Simulation summary

Q: What does r2SCAN give for rutile GeO2 (P42/mnm) with a 2.08% H fraction on the O sublattice (1.5×10²¹ cm⁻³) (periodically repeated neutral dopants, lattice constants fixed at the undoped r2SCAN values, no SOC) (remark: the same calculation in HSE06 missed its lab check)?
A: The increase in the optical gap ΔEg,opt (undoped host, rigid bands, equal electron density) is 1.523 eV, the optical effective mass of the undoped host in the rigid-band approximation at the same electron concentration is 0.492 mₑ and the unscreened plasmon energy of the undoped host at matched electron density in the rigid-band approximation (RBA) is 2.05 eV.

Q: What does r2SCAN give for InGaZnO4 (R3m) with Re on 11.1% of the Zn sites (1.4×10²¹ cm⁻³) (crystal with Ga and Zn in separate layers, periodic array of neutral dopants, at the undoped r2SCAN lattice, site symmetry 1, no spin-orbit coupling) (remark: the same calculation in HSE06 missed its lab check; another form is close in energy, and other methods may prefer it)?
A: The increase in the optical gap ΔEg,opt (undoped host, rigid bands, equal electron density) is 1.350 eV, the optical effective mass of the undoped host in the rigid-band approximation at the same electron concentration is 0.467 mₑ and the unscreened plasmon energy of the undoped host at matched electron density in the rigid-band approximation (RBA) is 2.01 eV.

Task: estimate the HSE06 on r2SCAN geometries result for MgZnO2 (Pmc21) with F on 3.12% of the O sites (1.3×10²¹ cm⁻³) (ordered alloy, periodic array of neutral dopants, site beside 2 Mg and 2 Zn, at the undoped r2SCAN lattice, site symmetry m, no spin-orbit coupling) (remark: this method missed its lab check; another form is close in energy, and other methods may prefer it).
Answer: increase in the optical gap ΔEg,opt (undoped host, rigid bands, equal electron density) 1.117 eV, optical effective mass of the undoped host in the rigid-band approximation at the same electron concentration 0.488 mₑ and unscreened plasmon energy of the undoped host at matched electron density in the rigid-band approximation (RBA) 1.93 eV

Task: estimate the HSE06 on r2SCAN geometries result for F-43m ZnTe with [Li_Zn] = 1.1×10²¹ cm⁻³ (6.25% of Zn sites) (periodic dopant array, charge state q = 0, cell fixed to the undoped r2SCAN+rVV10 lattice, no SOC) (remark: this method missed its lab check).
Answer: Burstein–Moss shift of the undoped host at the same hole concentration in the rigid-band approximation 0.465 eV, rigid-band optical mass of the undoped host at the same hole density 0.533 mₑ and unscreened plasma energy of the undoped host in the rigid-band approximation at the same hole concentration 1.70 eV

Q: What does LAK on r2SCAN geometries give for GaAs (F-43m) with Hg on 6.25% of the Ga sites (1.4×10²¹ cm⁻³) (periodic array of neutral dopants, at the undoped r2SCAN lattice, no spin-orbit coupling) (remark: the same calculation in HSE06 missed its lab check)?
A: The absorption-edge blueshift is 0.390 eV.

Task: estimate the TASK on r2SCAN geometries result for germanium (space group Fd-3m) with a substitutional cadmium concentration of 1.4×10²¹ atoms/cm³ (3.12 at.%) (periodic dopants in charge state q = 0, undoped lattice parameters from r2SCAN, w/o SOC, CB edge taken as Ec(L)) (remark: the same calculation in HSE06 missed its lab check).
Answer: absorption-edge upshift ΔE (undoped host + jellium, same hole concentration p) 1.373 eV, hole optical mass in the jellium-doped pure host at equal carrier density 0.345 mₑ and bare plasma energy of the undoped host with the same number of holes in jellium 3.31 eV

Q: What does LAK on r2SCAN geometries give for the P-4m2 phase of GaAlAs2 in which silicon substitutes for 12.5% of the gallium atoms (1.4×10²¹ dopants per cm³) (ordered alloy, periodically repeated neutral dopants, lattice constants fixed at the undoped r2SCAN values, no SOC) (remark: the same calculation in HSE06 missed its lab check)?
A: The increase in the optical gap ΔEg,opt (undoped host, rigid bands, equal electron density) is 0.372 eV, the optical effective mass of the undoped host in the rigid-band approximation at the same electron concentration is 0.386 mₑ and the unscreened plasmon energy of the undoped host at matched electron density in the rigid-band approximation (RBA) is 2.21 eV.

Q: What does TASK on r2SCAN geometries give for InSb (F-43m) with Si on 1.56% of the In sites (2.3×10²⁰ cm⁻³) (periodic array of neutral dopants, at the undoped r2SCAN+rVV10 lattice, no spin-orbit coupling) (remark: the same calculation in HSE06 missed its lab check; the sampled k-points may miss some valleys)?
A: The absorption-edge upshift ΔE (undoped host + jellium, same electron concentration n) is 0.956 eV, the optical mass m_opt with the donors replaced by host atoms and jellium at the same free-electron count is 0.175 mₑ and the bare plasma energy of the jellium-doped host at the same electron density is 1.33 eV.

Task: estimate the TASK on r2SCAN geometries result for Zn2SnO4 (P4122) with Mo on 6.25% of the Zn sites (1.5×10²¹ cm⁻³) (periodic array of neutral dopants, site beside 6 O, at the undoped r2SCAN lattice, no spin-orbit coupling) (remark: the same calculation in HSE06 missed its lab check).
Answer: increase in the optical gap ΔEg,opt (undoped host, rigid bands, equal electron density) 1.284 eV, optical effective mass of the undoped host in the rigid-band approximation at the same electron concentration 0.487 mₑ and unscreened plasmon energy of the undoped host at matched electron density in the rigid-band approximation (RBA) 2.09 eV

Q: What does LAK on r2SCAN geometries give for F-43m InAs with [Hg_In] = 1.1×10²¹ cm⁻³ (6.25% of In sites) (periodic dopant array, charge state q = 0, cell fixed to the undoped r2SCAN+rVV10 lattice, no SOC) (remark: the same calculation in HSE06 missed its lab check)?
A: The Burstein–Moss shift of the undoped host at the same hole concentration in the rigid-band approximation is 0.534 eV, the rigid-band optical mass of the undoped host at the same hole density is 0.516 mₑ and the unscreened plasma energy of the undoped host in the rigid-band approximation at the same hole concentration is 1.72 eV.

Q: What does TASK on r2SCAN geometries give for MgZnO2 in space group Pmc2₁ doped to 1.3×10²¹ cm⁻³ with Al on the Zn sublattice (6.25% of sites) (ordered alloy, periodically repeated neutral dopants, lattice constants fixed at the undoped r2SCAN values, no SOC) (remark: the same calculation in HSE06 missed its lab check)?
A: The increase in the optical gap ΔEg,opt (undoped host, rigid bands, equal electron density) is 1.032 eV, the optical effective mass of the undoped host in the rigid-band approximation at the same electron concentration is 0.515 mₑ and the unscreened plasmon energy of the undoped host at matched electron density in the rigid-band approximation (RBA) is 1.88 eV.

Task: estimate the r2SCAN result for heavily doped CdTe (F-43m) with 6.25% substitution of Te by N ([N] = 9.0×10²⁰ cm⁻³) (periodic dopant array, charge state q = 0, cell fixed to the undoped r2SCAN+rVV10 lattice, no SOC) (remark: the same calculation in HSE06 missed its lab check).
Answer: absorption-edge blueshift 0.007 eV, optical effective mass of the valence-band holes 0.702 mₑ and ωp (unscreened) 1.33 eV

Task: estimate the LAK on r2SCAN geometries result for Zn2SnO4 (P4122) with 6.25% of the Zn sites occupied by Sb (1.5×10²¹ cm⁻³) (neutral dopants periodically arranged on sites of symmetry 2 with 4-fold oxygen coordination, undoped lattice constants from r2SCAN, SOC omitted) (remark: the same calculation in HSE06 missed its lab check).
Answer: increase in the optical gap ΔEg,opt (undoped host, rigid bands, equal electron density) 1.357 eV, optical effective mass of the undoped host in the rigid-band approximation at the same electron concentration 0.466 mₑ and unscreened plasmon energy of the undoped host at matched electron density in the rigid-band approximation (RBA) 2.14 eV

Q: What does LAK on r2SCAN geometries give for Ge:V (Fd-3m, 3.12 at.% substitutional, N_V = 1.4×10²¹ cm⁻³) (periodic dopants in charge state q = 0, undoped lattice parameters from r2SCAN, w/o SOC, CB edge taken as Ec(L)) (remark: the same calculation in HSE06 missed its lab check)?
A: The absorption-edge blueshift is 0.922 eV.

Q: What does HSE06 on r2SCAN geometries give for Zn2SnO4 (P4122) with Sb on 25% of the Sn sites (3.1×10²¹ cm⁻³) (periodic array of neutral dopants, at the undoped r2SCAN lattice, no spin-orbit coupling) (remark: this method missed its lab check)?
A: The increase in the optical gap ΔEg,opt (undoped host, rigid bands, equal electron density) is 1.940 eV, the optical effective mass of the undoped host in the rigid-band approximation at the same electron concentration is 0.567 mₑ and the unscreened plasmon energy of the undoped host at matched electron density in the rigid-band approximation (RBA) is 2.74 eV.

Q: What does TASK on r2SCAN geometries give for heavily doped InSb (F-43m) with 1.56% substitution of In by Zn ([Zn] = 2.3×10²⁰ cm⁻³) (periodic dopant array, charge state q = 0, cell fixed to the undoped r2SCAN+rVV10 lattice, no SOC) (remark: the same calculation in HSE06 missed its lab check)?
A: The absorption-edge blueshift is 0.268 eV, the optical effective mass of the valence-band holes is 0.356 mₑ and the ωp (unscreened) is 0.934 eV.

Task: estimate the TASK on r2SCAN geometries result for MgZnO2 (Pmc21) with Mo on 3.12% of the Mg sites (6.6×10²⁰ cm⁻³) (ordered alloy, periodic array of neutral dopants, at the undoped r2SCAN lattice, site symmetry 1, no spin-orbit coupling) (remark: the same calculation in HSE06 missed its lab check; another form is close in energy, and other methods may prefer it; dopant states pin the Fermi level, so the carrier count is an estimate).
Answer: increase in the optical gap ΔEg,opt (undoped host, rigid bands, equal electron density) 0.500 eV, optical effective mass of the undoped host in the rigid-band approximation at the same electron concentration 0.427 mₑ and unscreened plasmon energy of the undoped host at matched electron density in the rigid-band approximation (RBA) 1.10 eV

Q: What does r2SCAN give for titanium-doped Zn2SnO4 (P4122) (Ti on 3.12% of Zn sites, 7.7 × 10²⁰ Ti atoms per cm³) (periodically repeated neutral dopants, site with 6 O neighbors, r2SCAN lattice constants of the pristine host, no SOC) (remark: the same calculation in HSE06 missed its lab check)?
A: The increase in the optical gap ΔEg,opt (undoped host, rigid bands, equal electron density) is 0.963 eV, the optical effective mass of the undoped host in the rigid-band approximation at the same electron concentration is 0.399 mₑ and the unscreened plasmon energy of the undoped host at matched electron density in the rigid-band approximation (RBA) is 1.63 eV.

Task: estimate the LAK on r2SCAN geometries result for heavily doped InSb (F-43m) with 3.12% substitution of In by Mg ([Mg] = 4.5×10²⁰ cm⁻³) (periodic dopant array, charge state q = 0, cell fixed to the undoped r2SCAN+rVV10 lattice, no SOC) (remark: the same calculation in HSE06 missed its lab check).
Answer: Burstein–Moss shift of the undoped host at the same hole concentration in the rigid-band approximation 0.399 eV, rigid-band optical mass of the undoped host at the same hole density 0.380 mₑ and unscreened plasma energy of the undoped host in the rigid-band approximation at the same hole concentration 1.28 eV

Q: What does r2SCAN give for heavily doped GaSb (F-43m) with 3.12% substitution of Ga by Cd ([Cd] = 5.5×10²⁰ cm⁻³) (periodic dopant array, charge state q = 0, cell fixed to the undoped r2SCAN+rVV10 lattice, no SOC) (remark: the same calculation in HSE06 missed its lab check)?
A: The absorption-edge blueshift is 0.452 eV, the optical effective mass of the valence-band holes is 0.324 mₑ and the ωp (unscreened) is 1.53 eV.

Task: estimate the TASK on r2SCAN+rVV10 geometries result for hexagonal 2H-MoTe2 (P63/mmc) with Te sites 1.56% occupied by Br (4.1×10²⁰ dopants/cm³) (bulk vdW solid, neutral dopant array, undoped-host lattice parameters from r2SCAN+rVV10, site point group 3m, SOC off) (remark: the same calculation in HSE06 missed its lab check; another form is close in energy, and other methods may prefer it; the sampled k-points may miss some valleys).
Answer: absorption-edge upshift ΔE (undoped host + jellium, same electron concentration n) 0.055 eV, optical mass m_opt with the donors replaced by host atoms and jellium at the same free-electron count 0.708 mₑ and bare plasma energy of the jellium-doped host at the same electron density 0.889 eV

Q: What does r2SCAN give for Zn2SnO4 (P4122) with Ta on 12.5% of the Sn sites (1.5×10²¹ cm⁻³) (periodic array of neutral dopants, at the undoped r2SCAN lattice, no spin-orbit coupling) (remark: the same calculation in HSE06 missed its lab check)?
A: The increase in the optical gap ΔEg,opt (undoped host, rigid bands, equal electron density) is 1.375 eV, the optical effective mass of the undoped host in the rigid-band approximation at the same electron concentration is 0.471 mₑ and the unscreened plasmon energy of the undoped host at matched electron density in the rigid-band approximation (RBA) is 2.13 eV.

Task: estimate the TASK on r2SCAN geometries result for heavily doped CdTe (F-43m) with 6.25% substitution of Te by Br ([Br] = 9.0×10²⁰ cm⁻³) (periodic dopant array, charge state q = 0, cell fixed to the undoped r2SCAN+rVV10 lattice, no SOC) (remark: the same calculation in HSE06 missed its lab check).
Answer: increase in the optical gap ΔEg,opt (undoped host, rigid bands, equal electron density) 1.147 eV, optical effective mass of the undoped host in the rigid-band approximation at the same electron concentration 0.421 mₑ and unscreened plasmon energy of the undoped host at matched electron density in the rigid-band approximation (RBA) 1.72 eV

Task: estimate the HSE06 on r2SCAN geometries result for F-43m ZnTe with [Br_Te] = 1.1×10²¹ cm⁻³ (6.25% of Te sites) (periodic dopant array, charge state q = 0, cell fixed to the undoped r2SCAN+rVV10 lattice, no SOC) (remark: this method missed its lab check).
Answer: increase in the optical gap ΔEg,opt (undoped host, rigid bands, equal electron density) 0.815 eV, optical effective mass of the undoped host in the rigid-band approximation at the same electron concentration 0.276 mₑ and unscreened plasmon energy of the undoped host at matched electron density in the rigid-band approximation (RBA) 2.35 eV